First-principles data

Calculations on a nearest-neighbor Ti_Si–Si_C pair in 4H-SiC (4H polytype, charge -1, spin 1/2, on the quasi-cubic site of C and the quasi-cubic site of Si, about Cs symmetry, nucleus: Si with 4 C at 1.83 to 1.95 Å and 1 Ti at 2.64 Å, 2.64 Å from the atom with the most spin, mean of 2 alike) with DD-PBE0 on HSE06 geometries (remark: rough, as it's sensitive to the k-mesh; the isotropic part lacks core polarization) yield a ²⁹Si Fermi contact term of -12.3 MHz and an anisotropic HF interaction constant b for ²⁹Si (defined by A∥ = a + 2b) of -0.68 MHz.